Calculated properties

As1 Bi1 Hg1 [#160], (11-20) surface, 6.0 Å thick layer by HSE12s+SOC → theoretical minimum vertical band gap 0.357 eV